{"formula": "LaPd4AlIn", "sg": "I-4m2", "xc": "PET-OMat-S (machine-learned potential)", "transverse acoustic velocity vT in polycrystalline form [km s⁻¹]": 1.851, "θD^el [K]": 234.1}
{"formula": "CdHg6SeTe2S4", "sg": "Cm", "xc": "PET-OMat-S+D3(BJ) (machine-learned potential)", "transverse acoustic velocity vT in polycrystalline form [km s⁻¹]": 1.271, "θD^el [K]": 139.5}
{"formula": "Ti4C3O", "sg": "Pm-3m", "xc": "r²SCAN", "transverse acoustic velocity vT in polycrystalline form [km s⁻¹]": 6.260, "θD^el [K]": 954.6}
{"formula": "Ni2Ru2Co4Si3Ge", "sg": "Pm", "xc": "PET-OMat-S (machine-learned potential)", "transverse acoustic velocity vT in polycrystalline form [km s⁻¹]": 3.129, "θD^el [K]": 459.7}
{"formula": "MgBePbGeP4", "sg": "I-4", "xc": "GGA-PBEsol", "transverse acoustic velocity vT in polycrystalline form [km s⁻¹]": 2.910, "θD^el [K]": 348.6}
{"formula": "Ag2La4HgSn", "sg": "Pmmm", "xc": "GGA-PBEsol", "transverse acoustic velocity vT in polycrystalline form [km s⁻¹]": 1.429, "θD^el [K]": 158.7}
{"formula": "Zn4Si3GeO12", "sg": "R3", "xc": "MACE-MPA-0 (machine-learned potential)", "transverse acoustic velocity vT in polycrystalline form [km s⁻¹]": 4.543, "θD^el [K]": 722.4}
{"formula": "Hg8Zn4Se6TeS5", "sg": "Cm", "xc": "PET-MAD-S 1.6 (machine-learned potential)", "transverse acoustic velocity vT in polycrystalline form [km s⁻¹]": 1.561, "θD^el [K]": 175.8}
{"formula": "CuRhCo12Pd2", "sg": "Imm2", "xc": "PET-OMat-S (machine-learned potential)", "transverse acoustic velocity vT in polycrystalline form [km s⁻¹]": 2.818, "θD^el [K]": 411.9}
{"formula": "LiAgAl2Sn2Se8", "sg": "Imm2", "xc": "SevenNet-0 (machine-learned potential)", "transverse acoustic velocity vT in polycrystalline form [km s⁻¹]": 1.701, "θD^el [K]": 197.0}
{"formula": "La2SeSO2", "sg": "Cmc21", "xc": "SevenNet-l3i5 (machine-learned potential)", "transverse acoustic velocity vT in polycrystalline form [km s⁻¹]": 2.420, "θD^el [K]": 295.6}
{"formula": "Ag2ZnAsSe3S", "sg": "P1", "xc": "PET-MAD-S 1.6 (machine-learned potential)", "transverse acoustic velocity vT in polycrystalline form [km s⁻¹]": 1.356, "θD^el [K]": 157.0}
{"formula": "MgCdSc3Ag", "sg": "I4/mmm", "xc": "MACE-MPA-0 (machine-learned potential)", "transverse acoustic velocity vT in polycrystalline form [km s⁻¹]": 2.518, "θD^el [K]": 299.2}
{"formula": "NaLiMnI3Br", "sg": "P1", "xc": "PET-OMat-S (machine-learned potential)", "transverse acoustic velocity vT in polycrystalline form [km s⁻¹]": 0.853, "θD^el [K]": 83.09}
{"formula": "CdZn2HgS3Se", "sg": "P1", "xc": "MACE-MPA-0 (machine-learned potential)", "transverse acoustic velocity vT in polycrystalline form [km s⁻¹]": 1.900, "θD^el [K]": 219.8}
{"formula": "Cu2CdHg3Ga2Se8", "sg": "C2", "xc": "PET-OMat-S (machine-learned potential)", "transverse acoustic velocity vT in polycrystalline form [km s⁻¹]": 1.762, "θD^el [K]": 197.5}
{"formula": "Ni6TiSi2Ge2", "sg": "Amm2", "xc": "MACE-MPA-0 (machine-learned potential)", "transverse acoustic velocity vT in polycrystalline form [km s⁻¹]": 2.932, "θD^el [K]": 421.7}
{"formula": "Be2SnSiSb2As2", "sg": "P1", "xc": "PET-MAD-S 1.6 (machine-learned potential)", "transverse acoustic velocity vT in polycrystalline form [km s⁻¹]": 2.877, "θD^el [K]": 332.4}
{"formula": "Sc3CoCu2", "sg": "P4/mmm", "xc": "GGA-PBEsol", "transverse acoustic velocity vT in polycrystalline form [km s⁻¹]": 2.900, "θD^el [K]": 384.1}
{"formula": "Pd3RhNi4As2P2", "sg": "I4mm", "xc": "PET-OMat-S (machine-learned potential)", "transverse acoustic velocity vT in polycrystalline form [km s⁻¹]": 1.730, "θD^el [K]": 246.2}
{"formula": "Sc8AsP3Sb4", "sg": "I4/mmm", "xc": "MACE-MPA-0 (machine-learned potential)", "transverse acoustic velocity vT in polycrystalline form [km s⁻¹]": 3.184, "θD^el [K]": 372.0}
{"formula": "TaNb3P8", "sg": "P1", "xc": "MACE-MPA-0 (machine-learned potential)", "transverse acoustic velocity vT in polycrystalline form [km s⁻¹]": 3.531, "θD^el [K]": 466.6}
{"formula": "Pd4AsN7", "sg": "R3", "xc": "PET-MAD-S 1.6 (machine-learned potential)", "transverse acoustic velocity vT in polycrystalline form [km s⁻¹]": 1.634, "θD^el [K]": 240.3}
{"formula": "ZnInGaSnN4", "sg": "Pm", "xc": "GAM", "transverse acoustic velocity vT in polycrystalline form [km s⁻¹]": 3.333, "θD^el [K]": 453.1}